DFT results

Within rev-vdW-DF2, the band of the bend of CH bonded to two C and Ru (the 2nd highest in wavenumber of 6 such; one mode per cell) at the reacting site after the step RuCp2 → Ru(C5H5)* + C5H5* on clean Mo(110) (A_cell = 1.1 nm²) (remark: not checked against measurements; the product may have lower forms) is found to have a per-cell infrared absorption intensity for light polarized normal to the surface of 0.0 km/mol. The band of the torsion of OH bonded to Si (the lower in wavenumber of 2 such; one mode per cell) at the reacting site after the step O-SiMe3* + SiH2(NEt2)2 → O-SiH2(NEt2)* + SiMe3(NEt2) (earlier: SiMe3(NMe2) binds at O-H and loses NMe2 as HNMe2) on SiO2(101) (α-cristobalite, 4.9 single silanols/nm²) (A_cell = 1.6 nm²) was studied in DFT (PBEsol) (remark: not checked against measurements; the product may have lower forms; rough, from few k-points), where its sum of the two in-plane components of the infrared intensity per cell equals 67 km/mol. The band of the O-H stretch of hydrogen-bonded OH bonded to Ga and In (the higher in wavenumber of 2 such; one mode per cell) at the reacting site after the step O-H* + WF6 → O-WF5* + HF on amorphous InGaZnO4 with 6.9 OH per nm² (1.2 nm² cell) was studied in r²SCAN+rVV10 (remark: not checked against measurements; one small patch, and a learned potential made the glass; the product may have lower forms), where its per-cell infrared absorption intensity for light polarized normal to the surface equals 10 km/mol. Within DFT (PBEsol), the band of the rock of NH2 bonded to Si (mixed with the Si-N stretch of NH2 bonded to Si; the lower in wavenumber of 2 such; 3 modes per cell) at the reacting site before the step N-H* + SiMe3(NMe2) → N-SiMe3* + HNMe2 on a-Si3N4 with NH2 and NH surface densities of 4.3 and 4.3 nm⁻² (A_cell = 1.2 nm²) (remark: not checked against measurements; one small patch, and a learned potential made the glass; rough, from few k-points) is found to have a sum of the two in-plane components of the infrared intensity per cell of 600 km/mol. Within DFT (PBEsol), the band of the in-plane vibration of H bonded to three Ru (the higher in wavenumber of 2 such; one mode per cell) at the reacting site after the step NMe2* → MeN=CH2* + H* (earlier: NMe2 is adsorbed alone) on clean Ru(0001) (A_cell = 1.0 nm²) (remark: not checked against measurements; the product may have lower forms) is found to have a per-cell infrared absorption intensity for light polarized normal to the surface of 0.5 km/mol. The band of the bend of OH bonded to two Hf (the 2nd highest in wavenumber of 3 such; one mode per cell) at the reacting site after the step O-H* + HfBr4 → O-HfBr3* + HBr on hydroxylated (-111) surface of monoclinic HfO2 with 2.3 terminal OH/nm² and 2.3 bridging OH/nm² (A_cell = 1.3 nm²) was studied in rev-vdW-DF2 (remark: not checked against measurements; the product may have lower forms), where its per-cell infrared absorption intensity for light polarized normal to the surface equals 13 km/mol. The band of the rock of GeH3 bonded to Ge (2 modes per cell) at the reacting site after the step Ge2H6(g) → GeH3* + GeH3* (at two bonded surface atoms (bare Si and bare Ge)) on otherwise H-terminated Si(110) (A_cell = 1.3 nm²) was studied in DFT (PBEsol) (remark: not checked against measurements; the product may have lower forms; rough, from few k-points), where its sum of the two in-plane components of the infrared intensity per cell equals 0.4 km/mol. Within rev-vdW-DF2, the band of the antisymmetric Si-C stretch of CH3 bonded to Si (mixed with the rock of CH3 bonded to Si; the lower in wavenumber of 2 such; 2 modes per cell) at the reacting site after the step SiMe3Cl → SiMe3* + Cl* on clean TiN(100) (A_cell = 1.2 nm²) (remark: not checked against measurements; the product may have lower forms) is found to have a per-cell infrared absorption intensity for light polarized normal to the surface of 0.0 km/mol. Within r²SCAN+rVV10, the band of the bend of OH bonded to two Ga (mixed with the Ga-O stretch of OH bonded to Ga; the 6th highest in wavenumber of 6 such; 2 modes per cell) on hydroxyl-terminated beta-Ga2O3(010) with 5.8 terminal and 5.8 bridged OH per nm² (A_cell = 1.4 nm²) (remark: not checked against measurements; noisy force constants) is found to have a per-cell infrared absorption intensity for light polarized normal to the surface of 0.1 km/mol. Within DFT (PBEsol), the band of the wag of CH2 bonded to two C (mixed with the bend of CH bonded to two C and Ru; C-C stretch of CH bonded to two C and Ru; one mode per cell) at the reacting site after the step O-H* + Ru(EtCp)2 → O-Ru(EtCp)* + EtCpH on hydroxylated α-Al2O3(0001) surface with 15.3 bridging OH groups per nm² (A_cell = 1.4 nm²) (remark: not checked against measurements; the product may have lower forms; rough, from few k-points) is found to have a sum of the two in-plane components of the infrared intensity per cell of 7.9 km/mol. The band of the antisymmetric B-H stretch of BH2 bonded to Si (one mode per cell) at the reacting site after the step BH3(g) → BH2* + H* (at the two atoms of one dimer (bare Si and bare Si)) on clean Si0.5Ge0.5(001)-2×1 (2.5 nm² cell) was studied in r²SCAN+rVV10 (remark: not checked against measurements; the product may have lower forms), where its per-cell infrared absorption intensity for light polarized normal to the surface equals 0.1 km/mol. The band of the C-C stretch of CH3 bonded to C (the lower in wavenumber of 2 such; one mode per cell) at the reacting site after the step AsH2C(CH3)3(g) → AsHC(CH3)3* + H* (at two bonded surface atoms (bare Al and bare As)) on clean AlAs (110) (A_cell = 1.4 nm²) was studied in r²SCAN+rVV10 (remark: not checked against measurements; the product may have lower forms), where its per-cell infrared absorption intensity for light polarized normal to the surface equals 0.4 km/mol. Within DFT (PBEsol), the band of the bend of CH bonded to two C and Ru (mixed with the C-C stretch of CH bonded to two C and Ru; the highest in wavenumber of 6 such; 2 modes per cell) at the reacting site after the step RuCp2 → Ru(C5H5)* + C5H5* on bare W(110) (1.1 nm² cell) (remark: not checked against measurements; the product may have lower forms) is found to have a per-cell infrared absorption intensity for light polarized normal to the surface of 0.0 km/mol. The band of the twist of NH2 bonded to Al and Hf (mixed with the wag of NH2 bonded to Al and Hf; one mode per cell) at the reacting site before the step N-H* + N-Hf(NH2)3* → (N)2Hf(NH2)2* + NH3 (earlier: HfCl4 binds at N-H and loses Cl as HCl, then NH3 replaces the grafted group's Cl with NH2, releasing HCl (three times)) on NH2/H-terminated AlN(10-10) (one NH2 on each surface Al, one H on each surface N) (A_cell = 0.9 nm²) was studied in DFT (PBEsol) (remark: not checked against measurements; another conformer than in r2SCAN+rVV10; rough, from few k-points), where its sum of the two in-plane components of the infrared intensity per cell equals 5.9 km/mol. The band of the antisymmetric Mo-O stretch of O bonded to Mo and Ni (one mode per cell) at the reacting site after the step MoO2Cl2 → MoO2Cl* + Cl* on bare Ni(111) (0.8 nm² cell) was studied in r²SCAN+rVV10 (remark: not checked against measurements; the product may have lower forms), where its per-cell infrared absorption intensity for light polarized normal to the surface equals 0.1 km/mol. The band of the Si-O stretch of O bonded to three La and Si (mixed with the symmetric N-C stretch of CH3 bonded to N; the higher in wavenumber of 2 such; one mode per cell) at the reacting site after the step SiMe3(NMe2) → SiMe3* + NMe2* on bare hexagonal-structure La2O3(0001) slab (A_cell = 1.2 nm²) was studied in r²SCAN+rVV10 (remark: not checked against measurements; the product may have lower forms), where its per-cell infrared absorption intensity for light polarized normal to the surface equals 74 km/mol. The band of the Ge-H stretch of GeH bonded to three Ge (one mode per cell) at the reacting site after the step Ge-H* + HfCl4 → Ge-HfCl3* + HCl on H/Ge(100)-(2×1) at 1 ML coverage (one H on each dimerized Ge) (A_cell = 1.3 nm²) was studied in rev-vdW-DF2 (remark: not checked against measurements; the product may have lower forms), where its per-cell infrared absorption intensity for light polarized normal to the surface equals 14 km/mol. Within rev-vdW-DF2, the band of the O-Si stretch of Si bonded to three C and O (one mode per cell) at the reacting site after the step SiMe3(NMe2) → SiMe3* + NMe2* on clean MgO(100) (A_cell = 1.4 nm²) (remark: not checked against measurements; the product may have lower forms) is found to have a per-cell infrared absorption intensity for light polarized normal to the surface of 43 km/mol.